Computed values

## Hg2Zn5S6Te (space group R3m)
DFT-HSE06 results
computed widest gap near the Fermi level: 0.466 eV
computed gap between filled and empty levels: 0.466 eV

## K2CuCoH6, (11-20) film, about 11 Å thick (on the ordered crystal's own axes), with Br for the outermost H
HISS results
ionization energy: 6.86 eV

## In2Ga3Al2N7 (space group Cm), C substituting for N (next to 3 Al and 1 Ga), 1 in 21
DFT-HSE06 results
remark: doubtful
computed widest gap near the Fermi level: 1.112 eV

## monoclinic CuInW2O8 (space group P2, no. 3), neutral W_i, cell size N_atoms = 24
DFT-HSE06 results
remark: doubtful: differences from other cells or methods may come from unequal k-meshes, smearings or other settings
largest spin moment on one atom: 1.002 μB